DFT results

clean W(110) surface versus an a-SiO2 surface with 4.1 OH groups per nm², initial uptake of dichlorobis(cyclopentadienyl)hafnium after the inhibitor (dimethylamino)trimethylsilane (100 Pa; a full layer wherever it stays), precursor supplied at 10 Pa | transition-state theory on r²SCAN+rVV10 (no better than guessing on published processes) (remark: this method missed its lab check on sticking probabilities; first steps on ideal surfaces, not a film's selectivity; one patch of a glass that a learned potential made; the reference surface relaxed to a lower form; the slab has a lower form; this approach missed its lab check on selectivity; uptake on SiO2 may be too high; uptake on W(110) is rough) | lg of the substrate-to-substrate uptake rate ratio, W(110) divided by SiO2, T = 150 °C 25.5 | lg of the substrate-to-substrate uptake rate ratio, W(110) divided by SiO2, T = 250 °C 20.9